Simulation summary

[ωB97M(2)//PBE0-D3(BJ)] gas-phase reaction Cu(dmap)2 → CuH(dmap) + CH3N(CH3)CH2C(CH3)O, dmap: 1-dimethylamino-2-propoxide (remark: not checked against measurements): ΔHr(T = 298 K) = 202.1 kJ/mol